Calculated properties

[transition-state theory on PBEsol with r²SCAN+rVV10's prefactor] a single Pt adatom on Ta(110) (remark: the same calculation in r2SCAN+rVV10 missed its lab check on barriers): jump rate per path along the easiest diffusion direction at 25 °C = 4.9 s⁻¹, jump rate per path along the easiest diffusion direction at 100 °C = 930 s⁻¹, jump rate per path along the easiest diffusion direction at 250 °C = 370000 s⁻¹, jump rate per path along the easiest diffusion direction at 400 °C = 1e+07 s⁻¹
[transition-state theory on PBEsol with r²SCAN+rVV10's prefactor] one Mo adatom on the Cu(111) surface biaxially compressed by 3% (remark: not checked against measurements; only a scale, as the barrier is under 3 kT): jump rate per path along the easiest diffusion direction at 25 °C = 5.3e+11 s⁻¹, jump rate per path along the easiest diffusion direction at 100 °C = 6e+11 s⁻¹, jump rate per path along the easiest diffusion direction at 250 °C = 6.9e+11 s⁻¹, jump rate per path along the easiest diffusion direction at 400 °C = 7.5e+11 s⁻¹
[transition-state theory on RPBE with r²SCAN+rVV10's prefactor] isolated Ru adatom on Mo(110) under 3% biaxial tensile strain (remark: not checked against measurements): jump rate per path along the easiest diffusion direction at 25 °C = 17 s⁻¹, jump rate per path along the easiest diffusion direction at 100 °C = 2800 s⁻¹, jump rate per path along the easiest diffusion direction at 250 °C = 910000 s⁻¹, jump rate per path along the easiest diffusion direction at 400 °C = 2.3e+07 s⁻¹
[transition-state theory on r²SCAN+rVV10] Cu monomer on Ru(0001) with a quarter of the first-layer atoms replaced by Ti (remark: not checked against measurements; the added element's arrangement is assumed): jump rate per path along the easiest diffusion direction at 25 °C = 210000 s⁻¹, jump rate per path along the easiest diffusion direction at 100 °C = 5.4e+06 s⁻¹, jump rate per path along the easiest diffusion direction at 250 °C = 2.2e+08 s⁻¹, jump rate per path along the easiest diffusion direction at 400 °C = 1.7e+09 s⁻¹
[transition-state theory on RPBE] a single Ru adatom on Co(10-10) (remark: the same calculation in r2SCAN+rVV10 missed its lab check on barriers; only a scale, as the barrier is under 3 kT): jump rate per path along the easiest diffusion direction at 100 °C = 2.1e+11 s⁻¹, jump rate per path along the easiest diffusion direction at 250 °C = 4.3e+11 s⁻¹, jump rate per path along the easiest diffusion direction at 400 °C = 6.5e+11 s⁻¹
[transition-state theory on RPBE with rev-vdW-DF2's prefactor] a single Ni adatom on bare TiN(111), ending in Ti (remark: the same calculation in r2SCAN+rVV10 missed its lab check on barriers; the program warned about an electronic state; the slab's magnetism may be an artefact): jump rate per path along the easiest diffusion direction at 25 °C = 1.1e+10 s⁻¹, jump rate per path along the easiest diffusion direction at 100 °C = 3.2e+10 s⁻¹
[transition-state theory on PBEsol with r²SCAN+rVV10's prefactor] Ru monomer on W(110) with a quarter of the first-layer atoms replaced by Mo (remark: not checked against measurements; the added element's arrangement is assumed): jump rate per path along the easiest diffusion direction at 25 °C = 7.2e-05 s⁻¹, jump rate per path along the easiest diffusion direction at 100 °C = 0.15 s⁻¹, jump rate per path along the easiest diffusion direction at 250 °C = 860 s⁻¹, jump rate per path along the easiest diffusion direction at 400 °C = 110000 s⁻¹
[transition-state theory on RPBE with r²SCAN+rVV10's prefactor] Au self-adatom on Au(100) (remark: the same calculation in r2SCAN+rVV10 missed its lab check on barriers): jump rate per path along the easiest diffusion direction at 25 °C = 3100 s⁻¹, jump rate per path along the easiest diffusion direction at 100 °C = 190000 s⁻¹, jump rate per path along the easiest diffusion direction at 250 °C = 2e+07 s⁻¹, jump rate per path along the easiest diffusion direction at 400 °C = 2.7e+08 s⁻¹
[transition-state theory on RPBE with PBEsol's prefactor] a single O adatom on Ti(0001) (remark: the same calculation in r2SCAN+rVV10 missed its lab check on barriers): jump rate per path along the easiest diffusion direction at 25 °C = 150 s⁻¹, jump rate per path along the easiest diffusion direction at 100 °C = 22000 s⁻¹, jump rate per path along the easiest diffusion direction at 250 °C = 6.5e+06 s⁻¹, jump rate per path along the easiest diffusion direction at 400 °C = 1.5e+08 s⁻¹
[transition-state theory on PBEsol] single Rh adatom on Rh(111) with 1/4 ML of adsorbed O (remark: not checked against measurements; the added element's arrangement is assumed; the prefactor is assumed, and may be tenfold off): jump rate per path along the easiest diffusion direction at 25 °C = 1.3e+06 s⁻¹, jump rate per path along the easiest diffusion direction at 100 °C = 3.6e+07 s⁻¹, jump rate per path along the easiest diffusion direction at 250 °C = 1.7e+09 s⁻¹, jump rate per path along the easiest diffusion direction at 400 °C = 1.5e+10 s⁻¹
[transition-state theory on HSE06//r²SCAN+rVV10 with r²SCAN+rVV10's prefactor] single Ru adatom on monolayer MoS2 under 1.5% of biaxial tension (remark: the same calculation in r2SCAN+rVV10 missed its lab check on barriers): jump rate per path along the easiest diffusion direction at 25 °C = 0.12 s⁻¹, jump rate per path along the easiest diffusion direction at 100 °C = 66 s⁻¹, jump rate per path along the easiest diffusion direction at 250 °C = 89000 s⁻¹, jump rate per path along the easiest diffusion direction at 400 °C = 4.9e+06 s⁻¹
[transition-state theory on rev-vdW-DF2 with r²SCAN+rVV10's prefactor] a single Cu adatom on Si(111), with one Cl on each top Si atom (remark: the same calculation in r2SCAN+rVV10 missed its lab check on barriers): jump rate per path along the easiest diffusion direction at 25 °C = 2.6e+10 s⁻¹, jump rate per path along the easiest diffusion direction at 100 °C = 6e+10 s⁻¹